Simulation summary

Q: What does DFT (r2SCAN) give for the bcc Mo(110)/O/bcc Mo(110) junction with 3.6 O atoms per nm² (from bottom to top, no twist between close-packed directions) (remark: an idealized interface)?
A: The net Bader charge per area of the O is -4.3 e/nm².

Task: estimate the DFT (r2SCAN) result for the fcc Ir(111) junction with an O areal density of 27.8 × 10¹⁸ m⁻² between the two Ir leads (bottom layer first, close-packed rows kept parallel, leads in twinned orientation) (remark: an idealized interface).
Answer: net Bader charge per area of the O -24.0 e/nm²

Q: What does DFT (r2SCAN) give for the bcc-Mo(110)/O/fcc-Cu(111) heterostructure with oxygen at an areal density of 15.5 atoms/nm² (from bottom to top, interface supercell of 11:14 surface cells, strain no more than 1.7%, close-packed rows 4° off those of the crystal before) (remark: an idealized interface)?
A: The net Bader charge per area of the O is -17.5 e/nm².

Task: estimate the DFT (r2SCAN) result for the C40-VSi2(0001)/O (2.8 nm⁻²)/C40-VSi2(0001) structure (from bottom to top, no twist between close-packed directions) (remark: an idealized interface).
Answer: net Bader charge per area of the O -4.7 e/nm²

Task: estimate the DFT (r2SCAN) result for the hcp Ru(0001) / hcp Ru(0001) interface with 3.5 O atoms per nm² inserted (from bottom to top, no twist between close-packed directions) (remark: an idealized interface).
Answer: net Bader charge per area of the O -3.0 e/nm²

Q: What does DFT (r2SCAN) give for the bcc Mo(110) / 28.3 O atoms per nm² / bcc W(110) junction (ordered bottom → top, strained ≤0.3%, close-packed directions in parallel) (remark: an idealized interface)?
A: The net Bader charge per area of the O is -31.8 e/nm².

Q: What does DFT (r2SCAN) give for the fcc Rh(001) junction with an O areal density of 6.9 × 10¹⁸ m⁻² between the two Rh leads (from bottom to top, no twist between close-packed directions) (remark: an idealized interface; a lower structure may exist)?
A: The net Bader charge per area of the O is -5.2 e/nm².

Q: What does DFT (r2SCAN) give for the bcc Mo(110) / 3.1 O atoms per nm² / hcp Ru(0001) junction (listed from the bottom up, matched at 14:15 surface cells, strained by up to 1.4%, each crystal's close-packed rows turned from the last one's by 11°) (remark: an idealized interface)?
A: The net Bader charge per area of the O is -3.7 e/nm².